Hf₂Ni₄ZnAl (space group P3̄m1), iron replacing aluminum, on 1 of 4 sublattice sites | r²SCAN | density of states within about 0.4 eV of the Fermi energy: 0.557 states/eV per atom | spin polarization around the Fermi energy: -0.27 % | cell spin magnetic moment: 2.83 μ_B | maximum site-projected spin moment: 3.086 μ_B
Ag₁₄GaSn (space group Amm2), neutral silver-site vacancy (site 1 of 7), 32-atom supercell | r2SCAN+SOC | density of states within about 0.4 eV of the Fermi energy: 0.290 states/eV per atom
Sc₂VO₅ (space group I4̄), aluminum replacing vanadium (4-fold site), on 1 of 5 sublattice sites | PBEsol | density of states within about 0.4 eV of the Fermi energy: 0.221 states/eV per atom | spin polarization around the Fermi energy: 95.41 % | cell spin magnetic moment: 3 μ_B | maximum site-projected spin moment: 0.598 μ_B
NiAg3Al (space group Cm) | LDA | density of states within about 0.4 eV of the Fermi energy: 0.708 states/eV per atom
MnNi₂Zn (space group Fm3̄m), cobalt replacing nickel, on 1 of 16 sublattice sites | PBEsol | density of states within about 0.4 eV of the Fermi energy: 0.595 states/eV per atom | spin polarization around the Fermi energy: -16.05 % | cell spin magnetic moment: 34.63 μ_B | maximum site-projected spin moment: 3.263 μ_B
Zr3Pd2In (space group P4/mmm), neutral Pd-on-In antisite, 24-atom cell | HSE06 | density of states within about 0.4 eV of the Fermi energy: 0.818 states/eV per atom
TiTaMo₂ (space group P4/mmm) | r²SCAN | density of states within about 0.4 eV of the Fermi energy: 1.181 states/eV per atom
TiV₂Co₉ (space group P4/mmm), molybdenum replacing vanadium, on 1 of 8 sublattice sites | mBEEF | density of states within about 0.4 eV of the Fermi energy: 0.715 states/eV per atom
AuBiOS (space group Cmme) | r2SCAN+SOC | density of states within about 0.4 eV of the Fermi energy: 0.050 states/eV per atom
Hf₃Zr₃FeBi₂ (space group P6̄2m), tantalum replacing zirconium, Ta doping level: 16.7% | PBEsol | density of states within about 0.4 eV of the Fermi energy: 0.850 states/eV per atom
V₂FeGa (space group Ama2), neutral vanadium antisite on the gallium site, 32-atom supercell | LDA | density of states within about 0.4 eV of the Fermi energy: 0.822 states/eV per atom
W₃SnS₄Se₄ (space group Pm) | LDA | density of states within about 0.4 eV of the Fermi energy: 0.231 states/eV per atom